Q: What does HSE give for RbGdS₂(101̄4) in R3̄m (outermost layer S, subsurface RbGd, from the bulk band edges)?
A: The electron affinity is 2.0 eV.

Q: What does r2SCAN+rVV10 with HSE06 band edges give for C on Sb's site in orthorhombic Sb2Se3 in Pnma (site 4c at 0.36 0.25 0.96)?
A: The zero phonon line (hole capture at charge -1) is 1.25 eV, the relaxation energy (hole capture at charge -1) is 0.27 eV, the mean phonon energy (hole capture at charge -1) is 30 meV, the lower bound on the Huang Rhys factor (hole capture at charge -1) is 9.2, the classical barrier to nonradiative capture (hole capture at charge -1) is 0.89 eV and the emission peak if radiative (hole capture at charge -1) is 0.98 eV.

Task: estimate the r²SCAN result for PtSe(101) in P4₂/mmc (outermost layer Se, subsurface 2 Pt).
Answer: work function 5.4 eV

Task: estimate the r2SCAN+rVV10 result for rock-salt TmSb(110) (outermost layer TmSb, subsurface TmSb).
Answer: outer atoms move out from slab middle (Tm) -0.22 Å and outer atoms move out from slab middle (Sb) 0.18 Å

Task: estimate the r2SCAN with HSE06 band edges result for the point defect Nd_Dy in B-type Dy₂O₃ (Wyckoff position 4i (0.14, 0, 0.49), at the chemical potential limit that most favours the defect) (remark: further charges may be stable).
Answer: formation energy with Fermi level in mid gap 0.03 eV

Task: estimate the r2SCAN+rVV10 with HSE06 band edges result for Ga vacancy in Ag2GaAlTe4 in I-4 (remark: further charges may be stable).
Answer: transition level above valence band (-2/-3) 1.13 eV and transition level below conduction band (-2/-3) 0.51 eV

Task: estimate the r²SCAN result for SrPdSnGe₂(101) in I4mm (outermost layer Ge, subsurface Sn).
Answer: work function 4.5 eV

Task: estimate the r2SCAN+rVV10 result for AgI₂ in P1̄.
Answer: energy of formation -0.2 eV per atom